DFT results

PbBrI in P3m1 was studied in r²SCANh, where its theoretical band-gap energy equals 3.29 eV.
A freestanding sheet of BiSbSeTe$_2$ (biaxial in-plane strain ε = +3%) was studied in PBEsol, where its m$_e$* equals 0.08 m₀.
HfCd$_2$ in Fd$\bar{3}$m was studied in PBEsol, where its Poisson's ratio (Voigt–Reuss–Hill average) equals 0.297, its longitudinal acoustic velocity (polycrystalline average) equals 3.954 km s⁻¹, its transverse sound velocity v$_t$ of the polycrystalline aggregate equals 2.126 km s⁻¹ and its elastic-constant Debye temperature T$_D$ equals 259.6 K.
V$_2$MnCoSb$_2$ in R3m was studied in PBE, where its c$_{33}$ equals 229.8 GPa and its c$_{44}$ equals 70.27 GPa.
Within PBEsol, Nb$_2$CN in Pmmn (+2% axial strain along [001] at fixed cross-section) is found to have a theoretical band-gap energy of 0.00 eV.
InYAlN$_3$ in P2$_1$ was studied in PBE, where its formation enthalpy equals -1.07 eV atom⁻¹.
La$_5$Sn$_3$ in P6$_3$/mcm was studied in PET-MAD-S 1.6 (machine-learned potential) (remark: without LO-TO splitting), where its maximum zone-center phonon frequency (no LO-TO splitting) equals 131 cm-1.
Within GW (G₀W₀@PBE), ordered Sr$_{0.5}$Ca$_{0.5}$S in P4/mmm is found to have a theoretical minimum direct energy gap of 4.112 eV.
A freestanding sheet of WMoReS$_6$ (-2.4% in-plane uniaxial strain perpendicular to the shortest lattice vector) was studied in r2SCAN, where its a-axis length equals 3.264 angstrom, its unit-cell edge length b equals 16.39 angstrom, its mean nearest-neighbor separation equals 2.384 angstrom, its z$_{max}$ − z$_{min}$ of the atomic positions equals 3.083 angstrom, its minimum first-shell distance around W equals 2.390 angstrom and its d$_{max}$ from W to its first coordination shell equals 2.416 angstrom.
Within MACE-MPA-0 (machine-learned potential), Hf$_2$ZrGeO$_8$ in Pmm2 is found to have a volume per atom of 11.2 Å3/atom.
Within TPSS, B3 aluminum monophosphide ((110) biaxial strain, ε = -1.2%) is found to have a strain energy of 3.373 meV per atom and a direction-averaged in-plane stress σ$_{ip}$ (positive for tension) of -2.167 GPa.
Within r2SCAN, NaNiTiF$_6$ in P321 is found to have a magnetization M of 0.11 Bohr magnetons per atom.